Simulation summary

When a substitutional phosphorus impurity at the silicon site adjacent to a substitutional boron impurity at the silicon site in 4H-silicon carbide (P6$_3$mc) (4H polytype, charge 0, Cs symmetry) is calculated with HSE06 at r²SCAN's lattice (remark: the defect has a further local mode, which wasn't calculated), the mean distance from P to 4 C neighbours (for the defect's P) is 1.826 Å and the mean distance from B to 3 C neighbours (for the defect's B) is 1.748 Å.